reaction CH2NH2* → CHNH2* + H* on Si-terminated ZrSi2(021) (axes c < a < b) | harmonic transition-state theory on optB88-vdW//rev-vdW-DF2 (remark: the same calculation in rev-vdW-DF2 missed its lab check on barriers) | log10 kf(200 °C) in s⁻¹: 0.7 | log10 kf(300 °C) in s⁻¹: 2.8 | log10 kf(400 °C) in s⁻¹: 4.3 | log10 of the reverse rate constant in s⁻¹ at 300 °C, per site at unit coverages: 4.3
the reaction CH3C(C)CO* → CH3CC* + CO* on Ru(0001) | harmonic transition-state theory on r²SCAN+rVV10//rev-vdW-DF2 (remark: the same calculation in rev-vdW-DF2 missed its lab check on barriers) | log10 kf(200 °C) in s⁻¹: 5.5 | log10 kf(300 °C) in s⁻¹: 7.0 | log10 kf(400 °C) in s⁻¹: 8.1 | log10 of the reverse rate constant in s⁻¹ at 300 °C, per site at unit coverages: 0.2